Simulation summary

When the gas-phase ligand-exchange reaction SiHCl3 + Al(C2H5)3 → SiCl3CH2CH3 + AlH(C2H5)2 is calculated with ωB97M-V//ωB97X-D3(BJ) (remark: not checked against measurements), the molar reaction enthalpy ΔrH at T = 298 K is -29.7 kJ/mol, the Gibbs free energy of reaction at 100 °C and 1 bar is -33.2 kJ/mol, the Gibbs free energy of reaction at 200 °C and 1 bar is -34.6 kJ/mol, the Gibbs free energy of reaction at 300 °C and 1 bar is -36.0 kJ/mol and the Gibbs free energy of reaction at 400 °C and 1 bar is -37.5 kJ/mol.
We ran r2SCAN-D4//PBE0-D3(BJ) on the gas-phase reaction WO2I → WO2 + I (remark: not checked against measurements) and found that its enthalpy change for the reaction at 298 K is 339.8 kJ/mol.
We ran PW6B95-D3(BJ)//ωB97X-D3(BJ) on the gas-phase reaction Ru(EtCp)2 + SiH(NH2)3 → RuH(EtCp) + Si(NH2)3(cyclo[C(CH2CH3)CHCHCHCH]) (second reactant: a molecular model of a hydride on nitride; surface modeled: silicon nitride) (remark: not checked against measurements) and found that its molar reaction enthalpy ΔrH at T = 298 K is 365.3 kJ/mol.
When the gas-phase reaction MoO2F2 + NH3 → MoO2F(NH2) + HF is calculated with CCSD(T)//PBE0-D3(BJ) (remark: not checked against measurements), the ΔH(298 K) of reaction is 32.7 kJ/mol.
When the gas-phase addition Nb((CH3)3CN)(N(CH3)2)3 + HCl → Nb((CH3)3CNH)(N(CH3)2)3Cl is calculated with PBE0-D3(BJ)//ωB97X-D3(BJ) (remark: not checked against measurements), the molar reaction enthalpy ΔrH at T = 298 K is -123.8 kJ/mol.
We ran rev-vdW-DF2//PBE0-D3(BJ) on the gas-phase reaction Si(CH3)3(OCH(CH2N(CH3)2)(CH3)) → Si(CH3)3(OCHCH3) + CH3N(CH2)CH3 (remark: not checked against measurements) and found that its enthalpy change for the reaction at 298 K is 297.2 kJ/mol.
When the protolytic ligand substitution of NbCl5(g) with (CH3)3CNH2(g) that produces Nb((CH3)3CNH)Cl4(g) and releases HCl(g) is calculated with r2SCAN-D4//ωB97X-D3(BJ) (remark: the same calculation in ωB97M-V missed its lab check on transition metals' reaction enthalpies), the molar reaction enthalpy ΔrH at T = 298 K is 15.5 kJ/mol.
We ran r2SCAN-D4//ωB97X-D3(BJ) on the gas-phase abstraction Ru(C2H5)Cp(CO)2 + OH → Ru(CH3CH)Cp(CO)2 + H2O (remark: the same calculation in ωB97M-V missed its lab check on transition metals' reaction enthalpies) and found that its molar reaction enthalpy ΔrH at T = 298 K is -96.0 kJ/mol.
We ran ωB97M-V//PBE0-D3(BJ) on the gas-phase reaction Al(dmap)Cl2 → AlCl2 + dmap (dmap: 1-dimethylamino-2-propoxide) (remark: not checked against measurements) and found that its enthalpy change for the reaction at 298 K is 607.8 kJ/mol.
We ran r2SCAN-D4//PBE0-D3(BJ) on the gas-phase reaction AlI → Al + I (remark: not checked against measurements) and found that its enthalpy change for the reaction at 298 K is 352.1 kJ/mol.
We ran ωB97M-V//PBE0-D3(BJ) on the gas-phase reaction MoO2(NMe2)2 → MoO2H(NMe2) + MeN=CH2 (remark: not checked against measurements) and found that its ΔH(298 K) of reaction is 161.3 kJ/mol, its ΔG (298 K, 1 bar) is 109 kJ/mol, its ΔG (500 K, 1 bar) is 72 kJ/mol and its ΔG (700 K, 1 bar) is 35 kJ/mol.
When the gas-phase reaction SnMe3(OiPr) → SnHMe3 + Me2CO is calculated with ωB97M(2)//PBE0-D3(BJ) (remark: not checked against measurements), the ΔH(298 K) of reaction is 83.0 kJ/mol.
When the gas-phase ligand exchange HfCl4 + AlH3 → HfHCl3 + AlH2Cl is calculated with ωB97M-V//ωB97X-D3(BJ) (remark: not checked against measurements), the molar reaction enthalpy ΔrH at T = 298 K is 31.8 kJ/mol, the Gibbs free energy of reaction at 100 °C and 1 bar is 21.4 kJ/mol, the Gibbs free energy of reaction at 200 °C and 1 bar is 18.4 kJ/mol, the Gibbs free energy of reaction at 300 °C and 1 bar is 15.3 kJ/mol and the Gibbs free energy of reaction at 400 °C and 1 bar is 12.2 kJ/mol.
We ran rev-vdW-DF2//PBE0-D3(BJ) on the gas-phase reaction tmeda → 2 CH3N(CH2)CH3 (tmeda: tetramethylethylenediamine) (remark: not checked against measurements) and found that its enthalpy change for the reaction at 298 K is 271.1 kJ/mol.
We ran PBE0-D3(BJ) on the gas-phase reaction V(NMe2)4 → VH(NMe2)3 + MeN=CH2 (remark: not checked against measurements) and found that its ΔH(298 K) of reaction is 203.1 kJ/mol and its entropy of reaction at 298 K and 1 bar is 191 J/(mol K).
We ran ωB97M(2)//PBE0-D3(BJ) on the gas-phase reaction BH2F → BH + HF (remark: not checked against measurements) and found that its ΔH(298 K) of reaction is 493.9 kJ/mol.
When the gas-phase reaction GeCl4 + HF → GeFCl3 + HCl is calculated with ωB97M(2)//PBE0-D3(BJ), the ΔH(298 K) of reaction is 3.5 kJ/mol.
When the gas-phase reaction Hf(CH3)2Cp2 → HfCp2 + C2H6 is calculated with PBE0-D3(BJ) (remark: not checked against measurements; a ground state's spin is unsure), the enthalpy change for the reaction at 298 K is 207.6 kJ/mol and the entropy of reaction at 298 K and 1 bar is 156 J/(mol K).
We ran PBE0-D3(BJ) on the gas-phase reaction NbCl3 → NbCl2 + Cl (remark: not checked against measurements) and found that its enthalpy change for the reaction at 298 K is 418.0 kJ/mol and its entropy of reaction at 298 K and 1 bar is 117 J/(mol K).
When the gas-phase reaction SiH3Et → SiH2 + C2H6 is calculated with ωB97M(2)//PBE0-D3(BJ), the ΔH(298 K) of reaction is 220.8 kJ/mol.
We ran PBE0-D3(BJ) on the gas-phase reaction RhBr3 + NH3 → RhBr2(NH2) + HBr (remark: not checked against measurements; a ground state's spin is unsure) and found that its ΔH(298 K) of reaction is 34.6 kJ/mol and its entropy of reaction at 298 K and 1 bar is -2 J/(mol K).
We ran CCSD(T)//PBE0-D3(BJ) on the gas-phase reaction Ni(acac)2 → Ni(CH3C(O)CHCO)(acac) + CH3 (acac: acetylacetonate) (remark: not checked against measurements; a ground state's spin is unsure) and found that its enthalpy change for the reaction at 298 K is 309.8 kJ/mol.
We ran rev-vdW-DF2//PBE0-D3(BJ) on the gas-phase reaction Pt(CH2CHCH2)2 → Pt(CH2CHCH2) + CH2CHCH2 (remark: not checked against measurements) and found that its enthalpy change for the reaction at 298 K is 374.4 kJ/mol.
We ran RPBE//PBE0-D3(BJ) on the gas-phase reaction Zr(CH3O)(MeCp)2(CH3) → Zr(MeCp)2(CH3) + CH3O (remark: not checked against measurements) and found that its enthalpy change for the reaction at 298 K is 360.2 kJ/mol.
We ran r2SCAN-D4//ωB97X-D3(BJ) on the gas-phase reaction CoCp(CO)2 + Si(OH)4 → Co(OSi(OH)3)(CO)2 + CpH (second reactant: a molecular model of a silanol, in a model with no Si-H; surface modeled: silica) (remark: not checked against measurements; the new group bends back onto the metal, which a surface may not allow) and found that its molar reaction enthalpy ΔrH at T = 298 K is 134.0 kJ/mol.
When the gas-phase reaction CH3CHCCCH2 → CH2CCCH + CH3 is calculated with ωB97M(2)//PBE0-D3(BJ) (remark: not checked against measurements), the enthalpy change for the reaction at 298 K is 354.5 kJ/mol.
We ran PBE0-D3(BJ) on the gas-phase reaction PEt3 + H2O → PEt2(OH) + C2H6 (remark: not checked against measurements) and found that its ΔH(298 K) of reaction is -33.4 kJ/mol and its entropy of reaction at 298 K and 1 bar is 8 J/(mol K).
We ran PW6B95-D3(BJ)//ωB97X-D3(BJ) on the gas-phase protolysis Ir(acac)(CO)2 + HI → IrI(CO)2 + Hacac (Hacac: acetylacetone (enol), acac: acetylacetonate) (remark: the same calculation in ωB97M-V missed its lab check on transition metals' reaction enthalpies) and found that its molar reaction enthalpy ΔrH at T = 298 K is 58.3 kJ/mol.
When the gas-phase reaction Hf(N(CH3)2)3Cp → Hf(CH3NCH2)(N(CH3)2)Cp + HN(CH3)2 is calculated with RPBE//PBE0-D3(BJ) (remark: not checked against measurements), the enthalpy change for the reaction at 298 K is 156.1 kJ/mol.
We ran ωB97M-V//PBE0-D3(BJ) on the gas-phase reaction Ru(CH3)Cp(CO)2 → Ru(CH3)(CO)2 + Cp (remark: not checked against measurements; unsure, as CCSD(T) disagrees) and found that its enthalpy change for the reaction at 298 K is 414.7 kJ/mol.
We ran PBE0-D3(BJ) on the gas-phase reaction CH2CHCHCH2 → CH2CHCCH2 + H and found that its enthalpy change for the reaction at 298 K is 398.1 kJ/mol and its entropy of reaction at 298 K and 1 bar is 129 J/(mol K).
When the gas-phase reaction SiH2(CH3)2 → SiHCH3 + CH4 is calculated with r2SCAN-D4//PBE0-D3(BJ) (remark: not checked against measurements), the enthalpy change for the reaction at 298 K is 237.7 kJ/mol.